Computed values

## solution-phase reaction H2O + Si(OH)3(CH2OH) → CH3OH + Si(OH)4 (solvent: water), non-ionized species at 1 mol·L⁻¹ in pure water, solvent not modeled explicitly
r2SCAN-D4/SMD//B3LYP-D4 results
remark: checked against only a few measurements
G(products) − G(reactants) at 25 °C: -122.8 kJ mol⁻¹

## aqueous reaction Si(OH)3(C≡CH) + HF → C2H2 + SiF(OH)3, non-ionized species at 1 mol·L⁻¹ in pure water, solvent not modeled explicitly
DLPNO-CCSD(T)/CBS//B3LYP-D4 plus ωB97M-V/SMD solvation results
remark: checked against only a few measurements; the continuum hydrates HF too weakly
G(products) − G(reactants) at 25 °C: -102.0 kJ mol⁻¹

## solution-phase reaction CH3C(O)OOH + Si(OH)3(CH2SiH3) → CH3COOH + Si(OH)3(OCH2SiH3) (solvent: water), non-ionized species at 1 mol·L⁻¹ in pure water, solvent not modeled explicitly
r2SCAN-D4/SMD//B3LYP-D4 results
remark: checked against only a few measurements
G(products) − G(reactants) at 25 °C: -297.3 kJ mol⁻¹

## solution-phase reaction S(O)2(OH)(OOH) + GeH2(GeH3)2 → H2SO4 + GeH(OH)(GeH3)2 (solvent: water), non-ionized species at 1 mol·L⁻¹ in pure water, solvent not modeled explicitly
LC-ωPBE-D3(BJ)/SMD//B3LYP-D4 results
remark: checked against only a few measurements
G(products) − G(reactants) at 25 °C: -377.1 kJ mol⁻¹

## solution-phase reaction HF + SiCl3(OH) → HCl + SiFCl2(OH) (solvent: water), non-ionized species at 1 mol·L⁻¹ in pure water, solvent not modeled explicitly
DLPNO-CCSD(T)/CBS//B3LYP-D4 plus ωB97M-V/SMD solvation results
remark: checked against only a few measurements; the continuum hydrates HF too weakly
G(products) − G(reactants) at 25 °C: -43.5 kJ mol⁻¹

## aqueous reaction H3PO4 + Zn(OH)(OIn(OH)2(H2O))(H2O)2 → Zn(OH)(OP(O)(OH)2)(H2O)2 + In(OH)3(H2O), non-ionized species at 1 mol·L⁻¹ in pure water, solvent not modeled explicitly
PBE0-D3(BJ)/SMD//B3LYP-D4 results
remark: checked against only a few measurements
G(products) − G(reactants) at 25 °C: -11.7 kJ mol⁻¹

## solution-phase reaction H2O + SiH(GeH3)3 → Si(OH)(GeH3)3 + H2 (solvent: water), non-ionized species at 1 mol·L⁻¹ in pure water, solvent not modeled explicitly
PBE0-D3(BJ)/SMD//B3LYP-D4 results
remark: checked against only a few measurements
G(products) − G(reactants) at 25 °C: -31.9 kJ mol⁻¹

## reaction between H3PO4 and Si(OH)(OSiH3)3 in aqueous solution giving Si(OH)(OSiH3)2(OP(O)(OH)2) and SiH3(OH), non-ionized species at 1 mol·L⁻¹ in pure water, solvent not modeled explicitly
ωB97M-V/SMD//B3LYP-D4 results
remark: checked against only a few measurements
G(products) − G(reactants) at 25 °C: 7.9 kJ mol⁻¹
electronic reaction energy ΔE: -0.2 kJ mol⁻¹

## solution reaction HF + Si(OH)3(OGa(OH)2(H2O)) → SiF(OH)3 + Ga(OH)3(H2O) (solvent: water), non-ionized species at 1 mol·L⁻¹ in pure water, solvent not modeled explicitly
r2SCAN-D4/SMD//B3LYP-D4 results
remark: checked against only a few measurements; the continuum hydrates HF too weakly
G(products) − G(reactants) at 25 °C: -24.4 kJ mol⁻¹

## solution-phase reaction H2O + Si(OH)3(OHfF3) → Si(OH)4 + HfF3(OH) (solvent: water), non-ionized species at 1 mol·L⁻¹ in pure water, solvent not modeled explicitly
DLPNO-CCSD(T)/CBS//B3LYP-D4 plus ωB97M-V/SMD solvation results
remark: checked against only a few measurements
G(products) − G(reactants) at 25 °C: 7.8 kJ mol⁻¹

## Sn(OH)3(OIn(OH)2(H2O)) → P(O)(OH)2(OIn(OH)2(H2O)) step in water (consuming H3PO4 and releasing Sn(OH)4), non-ionized species at 1 mol·L⁻¹ in pure water, solvent not modeled explicitly
ωB97M-V/SMD//B3LYP-D4 results
remark: checked against only a few measurements
G(products) − G(reactants) at 25 °C: -45.0 kJ mol⁻¹
electronic reaction energy ΔE: -41.7 kJ mol⁻¹

## aqueous reaction H2O + [SiH(OH)(BH3)(SiH3)]⁻ → [Si(OH)2(BH3)(SiH3)]⁻ + H2, non-ionized species at 1 mol·L⁻¹ in pure water, solvent not modeled explicitly
ωB97M-V/SMD//B3LYP-D4 results
remark: checked against only a few measurements
G(products) − G(reactants) at 25 °C: -75.2 kJ mol⁻¹
electronic reaction energy ΔE: -64.9 kJ mol⁻¹

## solution-phase reaction HCl + SiH(SiH3)3 → H2 + SiCl(SiH3)3 (solvent: water), non-ionized species at 1 mol·L⁻¹ in pure water, solvent not modeled explicitly
ωB97M-V/C-PCM//B3LYP-D4 results
remark: checked against only a few measurements
G(products) − G(reactants) at 25 °C: -57.4 kJ mol⁻¹

## solution-phase reaction H2O2 + Ga(OH)2(PH2)(H2O) → H2O + Ga(OH)2(OPH2)(H2O) (solvent: water), non-ionized species at 1 mol·L⁻¹ in pure water, solvent not modeled explicitly
PBE0-D3(BJ)/SMD//B3LYP-D4 results
remark: checked against only a few measurements
G(products) − G(reactants) at 25 °C: -322.6 kJ mol⁻¹

## solution-phase reaction H2O2 + Si(OH)(SiH3)3 → H2O + Si(OH)(SiH3)2(OSiH3) (solvent: water), non-ionized species at 1 mol·L⁻¹ in pure water, solvent not modeled explicitly
ωB97M-V/SMD//B3LYP-D4 results
remark: checked against only a few measurements
G(products) − G(reactants) at 25 °C: -517.2 kJ mol⁻¹
electronic reaction energy ΔE: -532.8 kJ mol⁻¹

## reaction between Si(OH)2(CH3)(OSiH3) and H3PO4 in aqueous solution giving Si(OH)2(CH3)(OP(O)(OH)2) and SiH3(OH), non-ionized species at 1 mol·L⁻¹ in pure water, solvent not modeled explicitly
PBE0-D3(BJ)/SMD//B3LYP-D4 results
remark: checked against only a few measurements
G(products) − G(reactants) at 25 °C: 4.6 kJ mol⁻¹

## aqueous reaction CH3COOH + In(OH)2(PH2)(H2O) → In(OH)2(OC(O)(CH3))(H2O) + PH3, non-ionized species at 1 mol·L⁻¹ in pure water, solvent not modeled explicitly
DLPNO-CCSD(T)/CBS//B3LYP-D4 plus ωB97M-V/SMD solvation results
remark: checked against only a few measurements
G(products) − G(reactants) at 25 °C: 1.8 kJ mol⁻¹

## solution-phase reaction HF + Ga(OH)2(SbH2)(H2O) → GaF(OH)2(H2O) + SbH3 (solvent: water), non-ionized species at 1 mol·L⁻¹ in pure water, solvent not modeled explicitly
r2SCAN-D4/SMD//B3LYP-D4 results
remark: checked against only a few measurements; the continuum hydrates HF too weakly
G(products) − G(reactants) at 25 °C: -42.1 kJ mol⁻¹

## solution-phase reaction HCl + Si(OH)2(OSiH3)2 → SiH3(OH) + SiCl(OH)2(OSiH3) (solvent: water), non-ionized species at 1 mol·L⁻¹ in pure water, solvent not modeled explicitly
LC-ωPBE-D3(BJ)/SMD//B3LYP-D4 results
remark: checked against only a few measurements
G(products) − G(reactants) at 25 °C: 18.3 kJ mol⁻¹

## solution-phase reaction HF + Si(NH2)2(NHSiH3)2 → SiH3(NH2) + SiF(NH2)2(NHSiH3) (solvent: water), non-ionized species at 1 mol·L⁻¹ in pure water, solvent not modeled explicitly
DLPNO-CCSD(T)/CBS//B3LYP-D4 plus ωB97M-V/SMD solvation results
remark: checked against only a few measurements; the continuum hydrates HF too weakly
G(products) − G(reactants) at 25 °C: -80.0 kJ mol⁻¹

## aqueous-phase reaction of Sc(OH)2(NHSc(OH)2(H2O))(H2O) with HCl to give Sc(OH)2(NH2)(H2O) and ScCl(OH)2(H2O), non-ionized species at 1 mol·L⁻¹ in pure water, solvent not modeled explicitly
ωB97M-V/SMD//B3LYP-D4 results
remark: checked against only a few measurements
G(products) − G(reactants) at 25 °C: -118.3 kJ mol⁻¹
electronic reaction energy ΔE: -111.0 kJ mol⁻¹

## aqueous reaction H2O2 + H8OSi4 (SMILES O[SiH]1[SiH2][SiH2][SiH2]1) → H2O + H8O2Si4 (SMILES O[SiH]1O[SiH2][SiH2][SiH2]1), non-ionized species at 1 mol·L⁻¹ in pure water, solvent not modeled explicitly
LC-ωPBE-D3(BJ)/SMD//B3LYP-D4 results
remark: checked against only a few measurements
G(products) − G(reactants) at 25 °C: -543.1 kJ mol⁻¹

## reaction between H2O and As(OH)2(OAs(OH)2) in water yielding two equivalents of As(OH)3, non-ionized species at 1 mol·L⁻¹ in pure water, solvent not modeled explicitly
PBE0-D3(BJ)/SMD//B3LYP-D4 results
remark: checked against only a few measurements
G(products) − G(reactants) at 25 °C: -11.5 kJ mol⁻¹

## the aqueous reaction CH3COOH + Ga(OH)2(PH2)(H2O) → Ga(OH)2(OC(O)(CH3))(H2O) + PH3, undissociated molecules at 1 mol/L in pure water, no explicit solvent
DLPNO-CCSD(T)/CBS//B3LYP-D4 plus ωB97M-V/SMD solvation results
remark: checked against only a few measurements
G(products) − G(reactants) at 25 °C: -29.0 kJ mol⁻¹

## aqueous reaction H10N6Si4 (SMILES N1[SiH]2N[SiH]3N[SiH]1N[SiH](N2)N3) + H3PO4 → H13N6O4PSi4 (SMILES N[SiH]1N[SiH]2N[SiH](N1)N[SiH](OP(=O)(O)O)N2), non-ionized species at 1 mol·L⁻¹ in pure water, solvent not modeled explicitly
ωB97M-V/C-PCM//B3LYP-D4 results
remark: checked against only a few measurements
G(products) − G(reactants) at 25 °C: -121.2 kJ mol⁻¹

## solution-phase reaction NH2OH + SiH(SiH3)3 → Si(ONH2)(SiH3)3 + H2 (solvent: water), non-ionized species at 1 mol·L⁻¹ in pure water, solvent not modeled explicitly
ωB97M-V/C-PCM//B3LYP-D4 results
remark: checked against only a few measurements
G(products) − G(reactants) at 25 °C: -35.1 kJ mol⁻¹

## the aqueous reaction NH2OH + Si(OH)3(NHSiH3) → Si(OH)3(ONH2) + SiH3(NH2), undissociated molecules at 1 mol/L in pure water, no explicit solvent
r2SCAN-D4/SMD//B3LYP-D4 results
remark: checked against only a few measurements
G(products) − G(reactants) at 25 °C: -26.5 kJ mol⁻¹

## reaction between H3PO4 and Ge(OH)2(SiH3)2 in aqueous solution giving P(O)(OH)2(OGe(OH)2(SiH3)) and SiH4, non-ionized species at 1 mol·L⁻¹ in pure water, solvent not modeled explicitly
ωB97M-V/SMD//B3LYP-D4 results
remark: checked against only a few measurements
G(products) − G(reactants) at 25 °C: -51.5 kJ mol⁻¹
electronic reaction energy ΔE: -54.6 kJ mol⁻¹

## aqueous-phase reaction of Zn(OH)(OIn(OH)2(H2O))(H2O)2 with HF to give InF(OH)2(H2O) and Zn(OH)2(H2O)2, non-ionized species at 1 mol·L⁻¹ in pure water, solvent not modeled explicitly
ωB97M-V/C-PCM//B3LYP-D4 results
remark: checked against only a few measurements
G(products) − G(reactants) at 25 °C: 39.4 kJ mol⁻¹

## solution reaction HCl + W(O)2(OH)(OW(O)2(OH)) → W(O)2Cl(OH) + W(O)2(OH)2 (solvent: water), non-ionized species at 1 mol·L⁻¹ in pure water, solvent not modeled explicitly
PBE0-D3(BJ)/SMD//B3LYP-D4 results
remark: checked against only a few measurements
G(products) − G(reactants) at 25 °C: -6.2 kJ mol⁻¹

## solution reaction HCl + Ti(OH)3(OSi(OH)3) → Si(OH)4 + TiCl(OH)3 (solvent: water), non-ionized species at 1 mol·L⁻¹ in pure water, solvent not modeled explicitly
ωB97M-V/SMD//B3LYP-D4 results
remark: checked against only a few measurements
G(products) − G(reactants) at 25 °C: -31.2 kJ mol⁻¹
electronic reaction energy ΔE: -23.2 kJ mol⁻¹

## solution-phase reaction HF + SiHF(OH)2 → SiF2(OH)2 + H2 (solvent: water), non-ionized species at 1 mol·L⁻¹ in pure water, solvent not modeled explicitly
DLPNO-CCSD(T)/CBS//B3LYP-D4 plus ωB97M-V/SMD solvation results
remark: checked against only a few measurements; the continuum hydrates HF too weakly
G(products) − G(reactants) at 25 °C: -116.6 kJ mol⁻¹